formula	space group	case	functional	remark	result
CaNi2P2	I4/mmm	(100) surface, 7.7 Å film	PBEsol	-	density of states N(E) averaged over approximately EF ± 0.2 eV 0.498 states/eV per atom
La2Ni2In	P4/mbm, No. 127	(101) surface, t_film = 3.5 Å	PBE	-	density of states N(E) averaged over approximately EF ± 0.2 eV 0.928 states/eV per atom
CaNi2Si	P63/mmc	(10-10) surface, 10.3 Å film	LDA	-	density of states N(E) averaged over approximately EF ± 0.2 eV 0.554 states/eV per atom
MgLu2Ga	Fm-3m, No. 225	(110) surface, t_film = 7.5 Å	SCAN	-	density of states N(E) averaged over approximately EF ± 0.2 eV 0.736 states/eV per atom
WMo	Pmmm	(001) surface, 4.4 Å film	PBE	-	density of states N(E) averaged over approximately EF ± 0.2 eV 0.994 states/eV per atom
TiCrN2	P4/mmm	(110) surface, 4.2 Å film	PBE	-	density of states N(E) averaged over approximately EF ± 0.2 eV 0.440 states/eV per atom; spin polarization near EF 11.57 %; largest local magnetic moment (spin contribution) 2.324 Bohr magnetons
FePd3	Pmmm	(110) surface, 8.9 Å film	PBE	-	density of states N(E) averaged over approximately EF ± 0.2 eV 0.827 states/eV per atom; spin polarization near EF -47.64 %
Si3CSn2	Imm2, No. 44	(010) surface, t_film = 11.8 Å	r2SCAN	doubtful	density of states N(E) averaged over approximately EF ± 0.2 eV 0.197 states/eV per atom
Heusler TiCo2Sn	Fm-3m	(110) surface, 6.4 Å film	PBEsol	-	density of states N(E) averaged over approximately EF ± 0.2 eV 0.682 states/eV per atom; spin polarization near EF -1.92 %; largest local magnetic moment (spin contribution) 0.284 Bohr magnetons
hexagonal nickel monotelluride	-	(10-10) surface, t_film = 6.9 Å	WC	-	density of states N(E) averaged over approximately EF ± 0.2 eV 0.592 states/eV per atom
rhombohedral elemental antimony	R-3m, No. 166	(0001) surface, t_film = 18.4 Å	PBE	doubtful: the k-mesh, or the interpolation on it, may be too coarse	density of states N(E) averaged over approximately EF ± 0.2 eV 0.104 states/eV per atom
LaTiGe2	Cmcm, No. 63	(001) surface, t_film = 6.2 Å	r2SCAN	-	density of states N(E) averaged over approximately EF ± 0.2 eV 1.116 states/eV per atom
Sn2Si3C2Ge3	R3m	-	PBEsol	doubtful	density of states N(E) averaged over approximately EF ± 0.2 eV 0.196 states/eV per atom
PtNiAl2	Pmn21, No. 31	-	PBE+rVV10L	-	density of states N(E) averaged over approximately EF ± 0.2 eV 0.355 states/eV per atom
B20 manganese silicide	-	(001) surface, t_film = 6.7 Å	PBEsol	-	density of states N(E) averaged over approximately EF ± 0.2 eV 0.599 states/eV per atom; spin polarization near EF -36.43 %; largest local magnetic moment (spin contribution) 2.572 Bohr magnetons
ferrite (elemental iron)	-	(001) surface, t_film = 5.7 Å	PBE	-	density of states N(E) averaged over approximately EF ± 0.2 eV 1.365 states/eV per atom; spin polarization near EF -66.89 %; largest local magnetic moment (spin contribution) 2.924 Bohr magnetons
W3GeSi5	Fmm2, No. 42	(100) surface, t_film = 4.6 Å	PBE	-	density of states N(E) averaged over approximately EF ± 0.2 eV 0.727 states/eV per atom
WRh3	P63/mmc, No. 194	(0001) surface, t_film = 4.3 Å	LDA	-	density of states N(E) averaged over approximately EF ± 0.2 eV 1.333 states/eV per atom
α-elemental tantalum	-	(110) surface, t_film = 7.0 Å	PBEsol	-	density of states N(E) averaged over approximately EF ± 0.2 eV 1.295 states/eV per atom
rutile vanadium(IV) oxide	P42/mnm, No. 136	(100) surface, t_film = 4.6 Å	r2SCAN	doubtful	density of states N(E) averaged over approximately EF ± 0.2 eV 0.977 states/eV per atom
Ta2AsP	Imm2, No. 44	(010) surface, t_film = 5.1 Å	PBE	-	density of states N(E) averaged over approximately EF ± 0.2 eV 0.832 states/eV per atom
Pt2S2SeTe	Cm, No. 8	(010) surface, t_film = 5.6 Å	LDA	doubtful	density of states N(E) averaged over approximately EF ± 0.2 eV 0.430 states/eV per atom
TiSnS4	C2/m, No. 12	two-dimensional (2D) nanosheet, 2-layer slab	LDA	doubtful	density of states N(E) averaged over approximately EF ± 0.2 eV 0.175 states/eV per atom
Co4HfZrSi4	C2/m, No. 12	(010) surface, t_film = 5.6 Å	PBE	-	density of states N(E) averaged over approximately EF ± 0.2 eV 1.017 states/eV per atom